At the r²SCAN molecular dynamics level, the recoil ejection of Si from the surface of Si(100)-(2×1) surface with all dimers doubly occupied by F (one per dimer atom) (surface-normal outward recoil, Er = 13.61 eV, Si with 4 Si-Si bonds to the surface, 2.71 Å below the topmost atom, lateral cell 1.18 nm², 0 K, one trajectory) shows a height gained by the silicon atom after 5.68 fs of 0.54 angstrom, a height gained by the silicon atom after 11.96 fs of 1.07 angstrom, a height gained by the silicon atom after 17.87 fs of 1.51 angstrom, a height gained by the silicon atom after 25.79 fs of 2.03 angstrom, a height gained by the silicon atom after 34.72 fs of 2.54 angstrom and a height gained by the silicon atom after 44.52 fs of 3.05 angstrom.